First-principles data

formula & symmetry & method & V/N [A^3/atom] \\
\hline
CaHf$_2$TeO$_8$ & #65 & r²SCAN & 12.6 \\
SrPdZn$_2$ & #166 & r²SCAN & 22.3 \\